compound, space group, theory, magnetocrystalline anisotropy coefficient [MJ/m³], magnetic anisotropy ΔE [meV per magnetic atom]
Li6CrI8, I4/mmm, r²SCAN+SOC, 0.037, 0.096
VNiPt2, I4/mmm, r²SCAN+SOC, 1.84, 0.62